With hybrid DFT (HSE06), we obtain for Ba$_{2}$UMnO$_{6}$ (Fm-3m, No. 225) a computed HOMO-LUMO energy gap ΔE$_{HL}$ of 1.765 eV and a maximum atom-resolved spin moment of 4.067 μB.